Simulation summary

OH-terminated amorphous Al₂O₃ (7.2 OH nm⁻²), reaction O-H* + WCl5 → O-WCl4* + HCl at a full inhibitor layer of acetylacetone (enol) (bound by Hacac + OH* → C5H7O2* + H2O; 3.6 per nm²), 1.11 nm² cell by rev-vdW-DF2//r2SCAN+rVV10 (remark: not checked against measurements; a surface atom is drawn up, over an unknown barrier; an unconfirmed saddle; one patch of a glass that a learned potential made; the slab has a lower form) → transition-state energy (relative to the separated reactants) 1.04 eV, activation barrier (from the adsorbed state) 1.70 eV, shift of the transition-state energy by the inhibitor (inhibited less uninhibited surface, each at its best site) 2.24 eV
clean TiN (100) facet, reaction [C6H6N]* + TiCl4 → Cl* + [C6H6N]TiCl3 at a full inhibitor layer of aniline (bound by aniline → C6H6N* + ½ H2; 4.5 per nm²), 1.78 nm² cell by optB88-vdW//r2SCAN+rVV10 (remark: not checked against measurements; from a constrained structure, not a true saddle; the true top may be higher) → transition-state energy (relative to the separated reactants) 2.02 eV